First-principles data

Compound, Symmetry, Method, Remark, Mixing enthalpy with respect to Pnma Nb2C and Pnma Ta2C [meV atom⁻¹]
C2Nb3Ta, Pmc21, LAK, doubtful: it includes the strain energy of another functional's geometry, 8.111